Computed values

* the reaction Pt(MeCp)(CH3)2* → Pt(MeCp)(CH3)* + CH3* on Si-terminated PtSi(011) (axes b < a < c): rev-vdW-DF2 (remark: the barrier may be far too high, as the path may not begin at the reactant's lowest pose) Pt-C bond length in the transition state (breaking bond) 2.34 Å, magnitude of the imaginary frequency at the transition state in the rigid-slab approximation 104 cm⁻¹, transition-state net Bader charge of the adsorbate -1.00 e, ZPE correction to the forward barrier -0.04 eV